formula & symmetry & theory & result \\
\hline
PdPt$_{3}$Te$_{8}$ & C2/m, monoclinic & r2SCAN+rVV10 & 5p-projected electron count per Te site in the occupied bands 4.1; Te 5p-band center vs. E$_{F}$ (occupied states) -3.79 eV \\
La2RuP & Amm2 & DFT (r2SCAN) & 3p-projected electron count per P site in the occupied bands 3.7; P 3p-band center vs. E$_{F}$ (occupied states) -3.40 eV \\
CrSi4P4 & P1 & DFT (r2SCAN) & 3d-projected electron count per Cr site in the occupied bands 5.2; Cr 3d-band center vs. E$_{F}$ (occupied states) -2.52 eV; 3p-projected electron count per Si site in the occupied bands 2.5; 3p-projected electron count per P site in the occupied bands 3.6; P 3p-band center vs. E$_{F}$ (occupied states) -4.94 eV \\
C$_{38}$H$_{24}$Co$_{2}$N$_{6}$O$_{10}$ & P-1, triclinic & r2SCAN+rVV10 & 2p-projected electron count per C site in the occupied bands 2.5; mean energy of the filled carbon 2p states measured from the valence band edge -5.62 eV; 2p-projected electron count per O site in the occupied bands 4.7; mean energy of the filled oxygen 2p states measured from the valence band edge -4.12 eV \\
RbMg2Zn2P3 & R-3m & DFT (r2SCAN) & 4p-projected electron count per Rb site in the occupied bands 6.0; mean energy of the filled rubidium 4p states measured from the valence band edge -11.46 eV; 3d-projected electron count per Zn site in the occupied bands 10; mean energy of the filled zinc 3d states measured from the valence band edge -7.28 eV; 3p-projected electron count per P site in the occupied bands 4.8; mean energy of the filled phosphorus 3p states measured from the valence band edge -2.07 eV \\
C$_{18}$H$_{10}$Cl$_{2}$ & P-1, triclinic & r2SCAN+rVV10 & 2p-projected electron count per C site in the occupied bands 3.0; 1s-projected electron count per H site in the occupied bands 0.7; mean energy of the filled hydrogen 1s states measured from the valence band edge -6.67 eV; 3p-projected electron count per Cl site in the occupied bands 5.1; mean energy of the filled chlorine 3p states measured from the valence band edge -4.36 eV \\
K3(S2O7)(HSO4) & P21/c & DFT (r2SCAN) & 3p-projected electron count per K site in the occupied bands 6.0; mean energy of the filled potassium 3p states measured from the valence band edge -10.78 eV; 1s-projected electron count per H site in the occupied bands 0.4; mean energy of the filled hydrogen 1s states measured from the valence band edge -8.46 eV; 3p-projected electron count per S site in the occupied bands 1.3; mean energy of the filled sulfur 3p states measured from the valence band edge -6.12 eV \\
Zr$_{2}$Rh$_{5}$In & Pbam, orthorhombic & DFT (r2SCAN) & 5p-projected electron count per In site in the occupied bands 2.3; In 5p-band center vs. E$_{F}$ (occupied states) -3.10 eV \\
Pd$_{6}$CuSn$_{2}$ & P4$_{2}$/mnm, tetragonal & DFT (r2SCAN) & 5p-projected electron count per Sn site in the occupied bands 2.6; Sn 5p-band center vs. E$_{F}$ (occupied states) -4.12 eV \\
Y$_{4}$ZnS$_{3}$ & I4/mmm, tetragonal & DFT (r2SCAN) & 4d-projected electron count per Y site in the occupied bands 2.3; Y 4d-band center vs. E$_{F}$ (occupied states) -2.80 eV; 3d-projected electron count per Zn site in the occupied bands 9.9; Zn 3d-band center vs. E$_{F}$ (occupied states) -7.18 eV; 3p-projected electron count per S site in the occupied bands 4.7; S 3p-band center vs. E$_{F}$ (occupied states) -4.92 eV \\
TlCr2OsO8 & Cmmm & r2SCAN+U & 6s-projected electron count per Tl site in the occupied bands 0.8; Tl 6s-band center vs. E$_{F}$ (occupied states) -5.98 eV; 6p-projected electron count per Tl site in the occupied bands 0.6; Tl 6p-band center vs. E$_{F}$ (occupied states) -4.48 eV; 3d-projected electron count per Cr site in the occupied bands 4.0; Cr 3d-band center vs. E$_{F}$ (occupied states) -2.86 eV \\
Ca$_{2}$Ag$_{2}$BiSb & Pm, monoclinic & r2SCAN+rVV10 & 5s-projected electron count per Sb site in the occupied bands 1.8; Sb 5s-band center vs. E$_{F}$ (occupied states) -9.90 eV; 5p-projected electron count per Sb site in the occupied bands 4.5; Sb 5p-band center vs. E$_{F}$ (occupied states) -2.87 eV \\
V$_{3}$OF$_{11}$ & P1, triclinic & r2SCAN+U+rVV10 & 3d-projected electron count per V site in the occupied bands 2.7; mean energy of the filled vanadium 3d states measured from the valence band edge -4.63 eV; 2p-projected electron count per O site in the occupied bands 4.5; mean energy of the filled oxygen 2p states measured from the valence band edge -3.96 eV; 2p-projected electron count per F site in the occupied bands 5.5; mean energy of the filled fluorine 2p states measured from the valence band edge -4.28 eV \\
ScHfNi$_{2}$ & Amm2, orthorhombic & DFT (r2SCAN) & 3d-projected electron count per Sc site in the occupied bands 1.9; Sc 3d-band center vs. E$_{F}$ (occupied states) -2.12 eV; 5d-projected electron count per Hf site in the occupied bands 3.2; Hf 5d-band center vs. E$_{F}$ (occupied states) -2.40 eV; 3d-projected electron count per Ni site in the occupied bands 8.8; Ni 3d-band center vs. E$_{F}$ (occupied states) -2.26 eV \\
LaPd$_{6}$As$_{4}$ & P-6m2, hexagonal & DFT (r2SCAN) & 5d-projected electron count per La site in the occupied bands 2.2; La 5d-band center vs. E$_{F}$ (occupied states) -3.11 eV; 4f-projected electron count per La site in the occupied bands 0.2; La 4f-band center vs. E$_{F}$ (occupied states) -2.40 eV; 4d-projected electron count per Pd site in the occupied bands 9.2; Pd 4d-band center vs. E$_{F}$ (occupied states) -3.43 eV \\
AgSbOSe & P2$_{1}$, monoclinic & DFT (r2SCAN) & 4d-projected electron count per Ag site in the occupied bands 9.8; mean energy of the filled silver 4d states measured from the valence band edge -3.70 eV; 5s-projected electron count per Sb site in the occupied bands 1.7; mean energy of the filled antimony 5s states measured from the valence band edge -7.80 eV; 5p-projected electron count per Sb site in the occupied bands 1.7; mean energy of the filled antimony 5p states measured from the valence band edge -4.16 eV \\
Ba$_{2}$La$_{2}$NiTe$_{2}$O$_{12}$ & R-3, rhombohedral & r2SCAN+U & 5p-projected electron count per Ba site in the occupied bands 5.9; mean energy of the filled barium 5p states measured from the valence band edge -10.34 eV; 5d-projected electron count per La site in the occupied bands 1.1; mean energy of the filled lanthanum 5d states measured from the valence band edge -2.32 eV; 4f-projected electron count per La site in the occupied bands 0.2; mean energy of the filled lanthanum 4f states measured from the valence band edge -1.38 eV \\
NbVO$_{4}$ & C2, monoclinic & r2SCAN+U & 4d-projected electron count per Nb site in the occupied bands 2.5; mean energy of the filled niobium 4d states measured from the valence band edge -6.22 eV; 3d-projected electron count per V site in the occupied bands 3.1; mean energy of the filled vanadium 3d states measured from the valence band edge -2.58 eV; 2p-projected electron count per O site in the occupied bands 4.9; mean energy of the filled oxygen 2p states measured from the valence band edge -4.74 eV \\
SrAuVTe$_{3}$ & P2$_{1}$/m, monoclinic & r2SCAN+rVV10 & 5d-projected electron count per Au site in the occupied bands 9.8; Au 5d-band center vs. E$_{F}$ (occupied states) -4.46 eV; 3d-projected electron count per V site in the occupied bands 3.8; V 3d-band center vs. E$_{F}$ (occupied states) -1.26 eV; 5s-projected electron count per Te site in the occupied bands 1.8; Te 5s-band center vs. E$_{F}$ (occupied states) -11.26 eV \\
Y3AgGa2 & P-3m1 & DFT (r2SCAN) & 4p-projected electron count per Ga site in the occupied bands 2.4; Ga 4p-band center vs. E$_{F}$ (occupied states) -1.89 eV \\
Sc$_{6}$GaP$_{2}$Se$_{3}$ & C2/m, monoclinic & DFT (r2SCAN) & 3p-projected electron count per P site in the occupied bands 4.1; P 3p-band center vs. E$_{F}$ (occupied states) -3.43 eV; 4p-projected electron count per Se site in the occupied bands 4.8; Se 4p-band center vs. E$_{F}$ (occupied states) -4.57 eV \\
HfNb$_{4}$Mo$_{5}$ & P4/mmm, tetragonal & DFT (r2SCAN) & 5d-projected electron count per Hf site in the occupied bands 3.0; Hf 5d-band center vs. E$_{F}$ (occupied states) -1.72 eV; 4d-projected electron count per Nb site in the occupied bands 4.2; Nb 4d-band center vs. E$_{F}$ (occupied states) -2.06 eV; 4d-projected electron count per Mo site in the occupied bands 5.3; Mo 4d-band center vs. E$_{F}$ (occupied states) -1.88 eV \\
LaIn & Cmcm, orthorhombic & DFT (r2SCAN) & 5p-projected electron count per In site in the occupied bands 2.1; In 5p-band center vs. E$_{F}$ (occupied states) -1.93 eV \\
LaPd2Ga3 & P6/mmm & DFT (r2SCAN) & 5d-projected electron count per La site in the occupied bands 2.1; La 5d-band center vs. E$_{F}$ (occupied states) -2.39 eV; 4f-projected electron count per La site in the occupied bands 0.2; La 4f-band center vs. E$_{F}$ (occupied states) -2.01 eV; 4d-projected electron count per Pd site in the occupied bands 9.2; Pd 4d-band center vs. E$_{F}$ (occupied states) -3.38 eV \\
Cu$_{2}$As$_{2}$O$_{7}$ & C2/c, monoclinic & DFT (r2SCAN) & 2p-projected electron count per O site in the occupied bands 5.0; mean energy of the filled oxygen 2p states measured from the valence band edge -3.63 eV \\
Cs$_{2}$KSbCl$_{6}$ & P2$_{1}$/c, monoclinic & r2SCAN+rVV10 & 5p-projected electron count per Sb site in the occupied bands 1.9; 3p-projected electron count per Cl site in the occupied bands 5.6; mean energy of the filled chlorine 3p states measured from the valence band edge -2.10 eV \\
Zr$_{3}$InN & C2/m, monoclinic & DFT (r2SCAN) & 2p-projected electron count per N site in the occupied bands 4.0; N 2p-band center vs. E$_{F}$ (occupied states) -5.00 eV \\
CaIr2Al2 & P4/nmm & DFT (r2SCAN) & 5d-projected electron count per Ir site in the occupied bands 8.4; Ir 5d-band center vs. E$_{F}$ (occupied states) -2.58 eV; 3p-projected electron count per Al site in the occupied bands 2.1; Al 3p-band center vs. E$_{F}$ (occupied states) -3.44 eV \\
YSc$_{5}$Ga$_{3}$ & P6$_{3}$/mcm, hexagonal & DFT (r2SCAN) & 4p-projected electron count per Ga site in the occupied bands 2.8; Ga 4p-band center vs. E$_{F}$ (occupied states) -1.86 eV \\
FeAu$_{3}$O$_{6}$ & C2/m, monoclinic & r2SCAN+U & 3d-projected electron count per Fe site in the occupied bands 5.6; mean energy of the filled iron 3d states measured from the valence band edge -6.29 eV; 5d-projected electron count per Au site in the occupied bands 8.8; mean energy of the filled gold 5d states measured from the valence band edge -4.33 eV; 2p-projected electron count per O site in the occupied bands 5.0; mean energy of the filled oxygen 2p states measured from the valence band edge -3.74 eV \\
Ca$_{6}$ZnGa$_{5}$ & Cmmm, orthorhombic & DFT (r2SCAN) & 3d-projected electron count per Zn site in the occupied bands 10; Zn 3d-band center vs. E$_{F}$ (occupied states) -7.25 eV; 4s-projected electron count per Ga site in the occupied bands 1.6; Ga 4s-band center vs. E$_{F}$ (occupied states) -5.83 eV; 4p-projected electron count per Ga site in the occupied bands 2.8; Ga 4p-band center vs. E$_{F}$ (occupied states) -1.42 eV \\
BiPaO4 & I41/amd & DFT (r2SCAN) & 6s-projected electron count per Bi site in the occupied bands 1.9; mean energy of the filled bismuth 6s states measured from the valence band edge -7.98 eV; 6p-projected electron count per Bi site in the occupied bands 1.2; mean energy of the filled bismuth 6p states measured from the valence band edge -4.42 eV; 6d-projected electron count per Pa site in the occupied bands 1.5; mean energy of the filled protactinium 6d states measured from the valence band edge -4.06 eV \\